Simulation summary

Compound, Symmetry, Method, Computed excess of the least direct gap over the band gap by DD-RSH-CAM [eV]
Ca2 Cl1 N1, R-3m, DD-RSH-CAM, 0.01
ordered GaAs₀.₂₅P₀.₇₅, P-43m, DD-RSH-CAM with spin-orbit coupling, 0.00